Simulation summary

Task: estimate the HSE06+BSE result for normal spinel MgIn2O4.
Answer: index of refraction at 589 nm (excitons included) 2.019

Q: What does DFT-HSE06 give for Zr2In (P6_3/mmc)?
A: The computed band gap is 0.00 eV.